Computed values

the gas-phase silylation Ni(tmeda)Cl2 + SiH2Cl2 → Ni(SiHCl2)(tmeda)Cl + HCl, tmeda: tetramethylethylenediamine by ωB97X-D3(BJ) → Ni-Si distance (new bond, first product) 2.20 Å, MBO of the newly formed Ni–Si bond in product 1 0.94, net atomic charge of Ni in the first product by Hirshfeld partitioning -0.03 e, r(H–Cl) for the bond formed in the second product 1.28 Å, H-Cl Mayer BO (bond formed, product 2) 0.99